{"formula": "InGaZnO4", "case": "recoiling O atom, layered, Ga/Zn-ordered structure, axes b < a < c, bonded to 1 Ga and 3 In, 182-atom cell at 0 K, kicked along [1 -0.25 -0.31], 65° from pointing at a bonded neighbour, on a line that passes 0.7 Å from the O atom 4.5 Å ahead, one trajectory after a recoil of 13.1 eV", "xc": "RPBE on r2SCAN geometries", "remark": "not checked against measurements; may be off, as a trajectory didn't conserve energy well; may depend on the k-points and the cell's size", "maximum potential energy along the trajectory relative to the perfect crystal [eV]": 9.56}
{"formula": "BN", "case": "recoiling B atom, hexagonal BN structure, bonded to 3 N, 192-atom cell at 0 K, at r2SCAN+rVV10's lattice, kicked along [1 -0.49 -0.51 -0.02], 31° from pointing at a bonded neighbour, on a line that passes 0.1 Å from the B atom 2.5 Å ahead, one trajectory after a recoil of 67.5 eV", "xc": "r2SCAN molecular dynamics", "potential energy relative to the perfect crystal at 22.55 fs [eV]": 47.54, "potential energy relative to the perfect crystal at 33.96 fs [eV]": 44.21, "potential energy relative to the perfect crystal at 50.72 fs [eV]": 40.42, "potential energy relative to the perfect crystal at 76.82 fs [eV]": 34.57, "potential energy relative to the perfect crystal at 115.81 fs [eV]": 31.10, "potential energy relative to the perfect crystal at 171.32 fs [eV]": 27.24}
{"formula": "GaN", "sg": "P63mc", "case": "PKA on the N sublattice, wurtzite lattice, 4 Ga nearest neighbours, simulation cell of 192 atoms at 0 K, initial velocity at roughly 3° to [11-20] and 38° to the direction towards a bonded neighbour, along a line passing 0.2 Å from the N atom 3.2 Å in front, a single 15.7 eV recoil event", "xc": "r2SCAN molecular dynamics", "potential energy relative to the perfect crystal at 293.84 fs [eV]": 11.20}
{"formula": "AlAs", "sg": "F-43m", "case": "PKA on the Al sublattice, struck atom bonded to 4 As, 29.7 eV transferred, single event, 144 atoms per cell, 0 K, initial momentum along [-1 0.15 0.55], 46° off the direction to a bonded atom, As lying 4.6 Å downrange at a lateral offset of 1.1 Å", "xc": "r2SCAN molecular dynamics", "potential energy relative to the perfect crystal at 3.88 fs [eV]": 1.40, "potential energy relative to the perfect crystal at 5.47 fs [eV]": 2.59, "potential energy relative to the perfect crystal at 7.1 fs [eV]": 3.89, "potential energy relative to the perfect crystal at 11.33 fs [eV]": 5.67, "potential energy relative to the perfect crystal at 16.56 fs [eV]": 6.04, "potential energy relative to the perfect crystal at 24.2 fs [eV]": 14.76}
{"formula": "SiC", "sg": "P63mc", "case": "PKA on the Si sublattice, 4H polytype, PKA on one of the polytype's inequivalent sites, bonded to 4 C, 192-atom supercell at 0 K, recoil about 3° from [11-20] and 37° from a bond to a neighbour, impact parameter 0.2 Å with the Si atom 3.1 Å ahead, single trajectory at 56.3 eV recoil energy", "xc": "HSE06 on r2SCAN geometries", "remark": "not checked against measurements", "maximum potential energy along the trajectory relative to the perfect crystal [eV]": 45.05}
{"formula": "Si2N2O", "case": "PKA on the O sublattice, Si2N2O-type structure (a > b > c), 2 Si neighbours, 200 atoms, 0 K, knock-on launched ≈3° from one of its bond directions, towards that neighbour, 3° off the nearest bonded-neighbour direction, 84° to the c axis, 0.1 Å impact parameter with the Si atom 1.6 Å ahead, single 51.4 eV recoil", "xc": "PBEsol on r2SCAN geometries", "remark": "not checked against measurements; the pseudopotentials are a few % off in the closest collision", "maximum potential energy along the trajectory relative to the perfect crystal [eV]": 37.21}
{"formula": "GaP", "sg": "F-43m", "case": "PKA on the Ga sublattice, 13.1 eV PKA bonded to 4 P, 144-atom supercell, 0 K, recoil along [0.27 -0.77 1], 48° from the direction to a bonded neighbor, impact parameter 0.9 Å relative to the Ga atom 3.8 Å ahead, single trajectory", "xc": "PBEsol on r2SCAN geometries", "remark": "not checked against measurements", "maximum potential energy along the trajectory relative to the perfect crystal [eV]": 8.99}
{"formula": "Al2O3", "case": "PKA on the Al sublattice, corundum-type, 6-fold O coordination, 190-atom cell, T = 0 K, single 39.1 eV recoil event along [0.22 -0.47 0.25 1], 41° from the vector to a bonded neighbor, aimed to pass 0.7 Å from the Al atom 2.6 Å ahead", "xc": "r2SCAN", "remark": "not checked against measurements", "maximum potential energy along the trajectory relative to the perfect crystal [eV]": 25.54}
{"formula": "WSe2", "case": "PKA on the Se sublattice, 2H phase, W coordination 3, 150 atoms, 0 K, r2SCAN+rVV10 a and c, recoil ~3° from the direction opposite one bond, 98° from the nearest bond, polar angle 133° from c, impact parameter 2.3 Å relative to the Se atom 3.0 Å ahead, one trajectory, recoil energy 10.9 eV", "xc": "r2SCAN molecular dynamics", "potential energy relative to the perfect crystal at 695.54 fs [eV]": 8.35, "potential energy relative to the perfect crystal at 1040.54 fs [eV]": 7.81}
{"formula": "MoS2", "case": "PKA on the Mo sublattice, 2H, PKA with 6 S neighbours, 150 atoms, T = 0 K, r2SCAN+rVV10 lattice, direction [0.69 0.31 -1 -0.51], 31° from the closest bond vector, passing 1.2 Å from the S atom 2.1 Å ahead, one run with E_PKA = 22.6 eV", "xc": "PBEsol on r2SCAN geometries", "remark": "not checked against measurements", "maximum potential energy along the trajectory relative to the perfect crystal [eV]": 16.37}
{"formula": "InP", "sg": "F-43m", "case": "recoiling In atom, bonded to 4 P, 144-atom cell at 0 K, kicked along [0.34 0.92 -1], 49° from pointing at a bonded neighbour, on a line that passes 1.0 Å from the In atom 4.0 Å ahead, one trajectory after a recoil of 14.3 eV", "xc": "PBEsol on r2SCAN geometries", "remark": "not checked against measurements", "maximum potential energy along the trajectory relative to the perfect crystal [eV]": 9.86}
{"formula": "WS2", "case": "PKA on the S sublattice, 2H stacking, 3 W nearest neighbours, 0 K, 150-atom cell with r2SCAN+rVV10 lattice parameters, initial velocity roughly 3° from [0001], at 47° to a bond, line of flight passing 0.2 Å from the S atom 3.1 Å ahead, individual trajectory for a 35.7 eV recoil", "xc": "r2SCAN molecular dynamics", "remark": "may be off, as a trajectory didn't conserve energy well", "potential energy relative to the perfect crystal at 38.94 fs [eV]": 14.26, "potential energy relative to the perfect crystal at 59.87 fs [eV]": 20.04, "potential energy relative to the perfect crystal at 87.72 fs [eV]": 24.75, "potential energy relative to the perfect crystal at 132.47 fs [eV]": 22.97, "potential energy relative to the perfect crystal at 196.49 fs [eV]": 21.59, "potential energy relative to the perfect crystal at 296.44 fs [eV]": 22.65}
{"formula": "GaSb", "sg": "F-43m", "case": "PKA on the Ga sublattice, single 8.29 eV recoil event in a 144-atom cell at 0 K, 4-fold Sb coordination, launched ~3° from [110] and 38° from the vector to a bonded neighbour, initial line of flight passing 0.2 Å from the Ga atom 4.3 Å ahead", "xc": "r2SCAN molecular dynamics", "potential energy relative to the perfect crystal at 653.85 fs [eV]": 5.94, "potential energy relative to the perfect crystal at 976.35 fs [eV]": 5.25}
{"formula": "InGaAs2", "case": "PKA on the Ga sublattice, single 14.3 eV PKA trajectory in CuAu-ordered zinc blende, 144-atom cell, T = 0 K, struck atom bonded to 4 As, kicked about 3° off [001] and 55° from the nearest bond, line passing 1.9 Å from the As atom 4.6 Å ahead", "xc": "RPBE on r2SCAN geometries", "remark": "not checked against measurements", "maximum potential energy along the trajectory relative to the perfect crystal [eV]": 10.11}
{"formula": "Sb2Te3", "case": "PKA on the Sb sublattice, tetradymite structure, recoiling atom with 6 Te bonds, 140-atom supercell, 0 K, at the r2SCAN+rVV10 lattice, PKA moving along [-1 0.13 0.87 0.07], 18° from the nearest bond, trajectory line 0.9 Å from the Te atom 2.8 Å ahead, single trajectory, PKA energy 32.6 eV", "xc": "r2SCAN molecular dynamics", "potential energy relative to the perfect crystal at 76.83 fs [eV]": 9.22, "potential energy relative to the perfect crystal at 114.05 fs [eV]": 13.03, "potential energy relative to the perfect crystal at 171.54 fs [eV]": 18.59, "potential energy relative to the perfect crystal at 257.06 fs [eV]": 18.37, "potential energy relative to the perfect crystal at 384.06 fs [eV]": 16.84, "potential energy relative to the perfect crystal at 579.06 fs [eV]": 14.46}